Simulation summary

| Crystal | System | Functional | Remark | Ta-Cl separation at the saddle point for the dissociating bond [Å] | Bader charge on the adsorbate in the transition state (net) [e] | ZPE correction to Ea,fwd [eV] |
|---|---|---|---|---|---|---|
| the reaction TaCl5* → TaCl4* + Cl* on Si-terminated TaSi2(10-12) precovered with 7.9 Cl per nm² | 1.53 nm² cell | rev-vdW-DF2 | the layer has a lower arrangement that the search missed; the saddle has no imaginary mode on a rigid slab; the surface itself rearranges; counts from the reactant's rearranged layer; the top may be too high, as its layer is in a higher form than the reactant's; may include a further rebuilding of the surface | 3.37 | -0.43 | -0.01 |